| formula | system | functional | remark | E_upright/heaped − E_flat [eV] |
|---|---|---|---|---|
| 2-atom Bi cluster on bare β-Si3N4(0001) | unreacted on the surface | r²SCAN+rVV10 | this method missed its lab check; the surface is metastable, as it has a lower form | 3.26 |